DFT results

We ran DFT-r2SCAN on Mg3 O4 V1 (R-3m) and found that its shear modulus is 128 GPa and its Young modulus is 308 GPa. We ran DFT-r2SCAN on Al2 N3 Na1 Zn1 (C2/m) and found that its calculated energy band gap is 2.72 eV.